DFT results

Within HSE06 on r2SCAN+rVV10 geometries, 2H-MoS2 (P63/mmc) with Os on 4.17% of the Mo sites (7.7×10²⁰ cm⁻³) (bulk layered crystal, periodic array of neutral dopants, at the undoped r2SCAN+rVV10 lattice, site symmetry mm2, no spin-orbit coupling) (remark: not checked against measurements; the valence band edge is ill-defined) is found to have a calculated average in-gap impurity band energy relative to the VBM of 0.25 eV, a calculated lower edge of the in-gap impurity band relative to the VBM of 0.13 eV, a calculated E_max(in-gap impurity band) − Ev of 0.31 eV, a proportion of in-gap impurity band states occupied by electrons of 100 %, an Os site-projected character of the impurity band (IB) within the bandgap of 22 % and a contribution of the atoms neighboring Os to the in-gap impurity band of 12 %.